Calculated properties

r2SCAN ΔSCF on r2SCAN+rVV10 geometries run on bare RuAl(110), S atom (bonded to H and C, and to 2 Ru of the surface) of intact adsorbed EtSH, coverage 1.00 per nm² (remark: its lab check passed, but had no case like this; at best metastable, as a reacted form is lower) finished: core-level S 2p3/2 binding energy (from the Fermi level, calibrated to one measured line) = 164.12 eV